formula  space group  system  functional  remark  result
alpha-quartz SiO2  P3221  Mg on Si's site next to interstitial H, net spin 1 μB at charge +2 and 0 μB at charge +1  HISS  it has rearranged away from the named sites; the same atoms are lower as another defect  generalised configuration coordinate offset ΔQ between the +2 and +1 charge states 2.64 amu^½ Å; max. atomic displacement, +2/+1 0.28 Å
pristine TiN(100)  -  reaction Ru(EtCp)(dmpd) → Ru(dmpd)* + EtCp* (Ru(EtCp)(dmpd) = (2,4-dimethylpentadienyl)(ethylcyclopentadienyl)ruthenium) at a full inhibitor layer of acetylacetone (enol) (bound by Hacac → C5H7O2* + ½ H2; 3.4 per nm²), 1.78 nm² periodic slab model  rev-vdW-DF2//r²SCAN+rVV10  not checked against measurements; a surface atom is drawn up, over an unknown barrier; from a constrained structure, not a true saddle; its electronic state is in doubt  transition-state energy relative to the separated reactants 5.28 eV; activation barrier from the adsorbed state 5.79 eV; change in transition-state energy on inhibition, inhibited minus uninhibited, most favourable site on each surface 4.66 eV
InGaZnO$_4$  P2/m  S-for-O substitution, cation-ordered structure, O site coordinated by 1 Ga + 3 In, average distance 2.15 Å, total magnetic moment 1 μB for q = +5 and 0 μB for q = +4, metastable configuration for q = +4  DD-r²SCAN  it has rearranged away from the named sites; one charge is never the lowest (negative U); an unsure charge correction; such values missed their lab check  Franck–Condon relaxation energy in charge state +5 after a vertical transition from charge state +4 1.19 eV; mean number of phonons emitted (Huang–Rhys factor) on relaxing in charge state +5 from the charge +4 geometry 32; effective phonon energy at charge +5, +5/+4 configuration coordinate 32 meV; Franck–Condon relaxation energy in charge state +4 after a vertical transition from charge state +5 1.73 eV; mean number of phonons emitted (Huang–Rhys factor) on relaxing in charge state +4 from the charge +5 geometry 41; effective phonon energy at charge +4, +5/+4 configuration coordinate 39 meV
dissociation of adsorbed AlF$_2$ into adsorbed AlF and an adsorbed F atom on Al-terminated γ-TiAl(110)  -  -  harmonic transition-state theory on rev-vdW-DF2  this method missed its lab check on barriers  lg(k$_{fwd}$/s⁻¹) at 200 °C 6.7; lg(k$_{fwd}$/s⁻¹) at 300 °C 7.8; lg(k$_{fwd}$/s⁻¹) at 400 °C 8.6; log10 of the reverse rate coefficient in s⁻¹ per surface site at 300 °C, for unit coverages of the reacting species 11.0